DFT results

PET-OMat-S (machine-learned potential) predicts that the neutral point defect $\mathrm{Au_{Ge}}$ (next to 4 Au and 4 Zr) in AuGe$_{2}$Zr (C2/m) (32-atom simulation cell, with respect to the elemental phases) has an E$_{form}$ of 0.47 eV. r2SCAN+rVV10 predicts that the neutral point defect $\mathrm{v_{V}}$ in O$_{6}$SnV$_{2}$ (P$\bar{3}$1m) (27-atom simulation cell, with respect to the elemental phases) (remark: doubtful: it includes the strain energy of another functional's geometry) has an E$_{form}$ of 5.32 eV. DFT-r2SCAN gives a neutral H interstitial in Ca2Rh3CuSb4 (P-4m2) (30-atom cell, from the pure elements) an E$_{form}$ of 0.21 eV. DFT-HSE06 gives the neutral point defect $\mathrm{O_{i}}$ in ordered Sn$_{0.5}$Ge$_{0.5}$Se (P2$_{1}$/c) (32-atom simulation cell, with respect to the elemental phases) (remark: doubtful: it includes the strain energy of another functional's geometry) an E$_{form}$ of -1.03 eV. MACE-MPA-0 (machine-learned potential) gives the neutral point defect $\mathrm{Cu_{Al}}$ in Al$_{2}$CrCu (P4/mmm) (32-atom simulation cell, with respect to the elemental phases) an E$_{form}$ of 0.72 eV. MACE-MPA-0 (machine-learned potential) predicts that the neutral point defect $\mathrm{V_{Ta}}$ (site 1 of 2) in Se$_{2}$Ta$_{2}$Te$_{4}$W (P3m1) (36-atom simulation cell, with respect to the elemental phases) (remark: doubtful: it includes the strain energy of another functional's geometry) has an E$_{form}$ of 1.99 eV. r2SCAN-L gives the neutral point defect $\mathrm{P_{i}}$ in P$_{2}$Rh$_{2}$Sr (I4/mmm) (25-atom simulation cell, with respect to the elemental phases) (remark: doubtful: it includes the strain energy of another functional's geometry) an E$_{form}$ of 1.20 eV. DFT-HSE06 gives the neutral point defect $\mathrm{V_{Au}}$ (next to 3 Au, 4 Rh and 7 Zn) in Au$_{3}$Rh$_{2}$Zn$_{4}$ (P$\bar{3}$m1) (36-atom simulation cell, with respect to the elemental phases) (remark: doubtful: it includes the strain energy of another functional's geometry) an E$_{form}$ of 0.65 eV. vdW-DF-C09 gives the neutral point defect $\mathrm{V_{W}}$ (site 1 of 5) in CuIr$_{5}$MoW$_{5}$ (Pm) (24-atom simulation cell, with respect to the elemental phases) (remark: doubtful: it includes the strain energy of another functional's geometry) an E$_{form}$ of 3.73 eV. r2SCAN+SOC predicts that the neutral point defect $\mathrm{V_{Au}}$ (next to 3 Ca, 1 Ga and 5 Mg) in Au$_{2}$Ca$_{2}$GaMg$_{3}$ (Cm) (48-atom simulation cell, with respect to the elemental phases) (remark: doubtful: it includes the strain energy of another functional's geometry) has an E$_{form}$ of 2.34 eV. DFT-HSE06 predicts that a neutral Zr interstitial in ZrTi2N (Cmmm) (36-atom cell, from the pure elements) (remark: doubtful: it includes the strain energy of another functional's geometry) has an E$_{form}$ of 5.85 eV. DFT-HSE06 predicts that the neutral point defect $\mathrm{V_{C}}$ (next to 3 Nb and 3 Ta) in C$_{6}$Nb$_{2}$Ta$_{3}$Ti (P$\bar{1}$) (24-atom simulation cell, with respect to the elemental phases) (remark: doubtful: it includes the strain energy of another functional's geometry) has an E$_{form}$ of 0.42 eV. DFT (LDA) predicts that a neutral B interstitial in Hf3GaN2 (P63/mmc) (48-atom cell, from the pure elements) (remark: doubtful: it includes the strain energy of another functional's geometry) has an E$_{form}$ of 0.24 eV. DFT-r2SCAN gives the neutral point defect $\mathrm{Te_{Cd}}$ (site 2 of 4) in ordered Cd$_{0.5}$Zn$_{0.5}$Se$_{0.875}$Te$_{0.125}$ (Pm) (32-atom simulation cell, with respect to the elemental phases) an E$_{form}$ of 3.14 eV. rev-vdW-DF2 predicts that the neutral point defect $\mathrm{V_{I}}$ in Br$_{4}$I$_{2}$NbRb$_{2}$ (I4/mmm) (36-atom simulation cell, with respect to the elemental phases) (remark: doubtful: it includes the strain energy of another functional's geometry) has an E$_{form}$ of 2.46 eV. DFT-r2SCAN predicts that the neutral point defect $\mathrm{V_{Ga}}$ (6-fold site) in AlGa$_{8}$Pd$_{6}$ (R$\bar{3}$) (30-atom simulation cell, with respect to the elemental phases) has an E$_{form}$ of 1.18 eV. DFT-r2SCAN predicts that the neutral point defect $\mathrm{V_{Sn}}$ (next to 2 Ca, 2 Mg and 8 Sn) in CaMgSn$_{6}$ (P4/mmm) (32-atom simulation cell, with respect to the elemental phases) has an E$_{form}$ of 0.24 eV. DFT-HSE06 gives a neutral W-on-Mo antisite in NbWMo2Si8 (I4/mmm) (24-atom cell, from the pure elements) (remark: doubtful: it includes the strain energy of another functional's geometry) an E$_{form}$ of 0.49 eV. DFT-HSE06 gives the neutral point defect $\mathrm{Co_{Pd}}$ (next to 4 Fe, 6 Ni and 2 Pd) in CoFe$_{3}$Ni$_{6}$Pd$_{2}$ (Pm) (24-atom simulation cell, with respect to the elemental phases) (remark: doubtful: it includes the strain energy of another functional's geometry) an E$_{form}$ of -0.25 eV. DFT-PBEsol gives the neutral point defect $\mathrm{V_{Si}}$ (site 1 of 3) in Ca$_{2}$Pt$_{3}$Si$_{4}$Ti (P$\bar{4}$m2) (40-atom simulation cell, with respect to the elemental phases) an E$_{form}$ of 1.55 eV. DFT-HSE06 gives the neutral point defect $\mathrm{V_{In}}$ (site 1 of 2) in Al$_{2}$InSb$_{3}$ (Pm) (24-atom simulation cell, with respect to the elemental phases) (remark: doubtful: it includes the strain energy of another functional's geometry) an E$_{form}$ of 3.14 eV. r2SCAN+SOC predicts that a neutral Mo-on-Zn antisite in MoPd6Zn (P4/mmm) (32-atom cell, from the pure elements) has an E$_{form}$ of 2.44 eV. TM gives the neutral point defect $\mathrm{Ta_{i}}$ in AsB$_{2}$Ta$_{3}$ (P6$_{3}$/mmc) (36-atom simulation cell, with respect to the elemental phases) (remark: doubtful: it includes the strain energy of another functional's geometry) an E$_{form}$ of 6.59 eV. SevenNet-0 (machine-learned potential) gives the neutral point defect $\mathrm{Al_{Sr}}$ in Al$_{4}$NiPt$_{3}$Sr$_{2}$ (P$\bar{4}$m2) (30-atom simulation cell, with respect to the elemental phases) an E$_{form}$ of 1.60 eV. rMS-RPBEl gives the neutral point defect $\mathrm{V_{P}}$ (next to 1 Al and 3 Ga) in ordered Ga$_{2.5}$Al$_{0.5}$N$_{2}$P (P3) (36-atom simulation cell, with respect to the elemental phases) (remark: doubtful: it includes the strain energy of another functional's geometry) an E$_{form}$ of 2.23 eV. rVV10 gives the neutral point defect $\mathrm{V_{Zr}}$ (next to 2 S and 4 Se) in SSeZr (P2/m) (24-atom simulation cell, with respect to the elemental phases) an E$_{form}$ of 6.73 eV. HSE06+D3(BJ) gives the neutral point defect $\mathrm{Pt_{i}}$ in 1T-platinum diselenide (27-atom supercell, Se-rich conditions) (remark: doubtful: it includes the strain energy of another functional's geometry) an E$_{form}$ of 3.12 eV. DFT-r2SCAN gives the neutral point defect $\mathrm{Ba_{i}}$ in Ba$_{2}$GaPt$_{3}$ (Pmm2) (24-atom simulation cell, with respect to the elemental phases) an E$_{form}$ of 1.76 eV. DFT-r2SCAN predicts that the neutral point defect $\mathrm{Ga_{Mg}}$ (site 2 of 7) in GaMg$_{14}$Sn (Amm2) (32-atom simulation cell, with respect to the elemental phases) has an E$_{form}$ of -0.12 eV. DFT-PBEsol predicts that a neutral V-on-Sc antisite in ScV2Ga4 (I4/mmm) (28-atom cell, from the pure elements) has an E$_{form}$ of 1.93 eV. PET-MAD-S 1.6 (machine-learned potential) predicts that the neutral point defect $\mathrm{V_{P}}$ in GeLaPPd (P4/nmm) (32-atom simulation cell, with respect to the elemental phases) has an E$_{form}$ of 1.63 eV. PET-OMat-S (machine-learned potential) predicts that the neutral point defect $\mathrm{In_{Al}}$ (site 3 of 3) in Al$_{3}$In$_{3}$PSb$_{5}$ (P3m1) (36-atom simulation cell, with respect to the elemental phases) has an E$_{form}$ of 0.08 eV.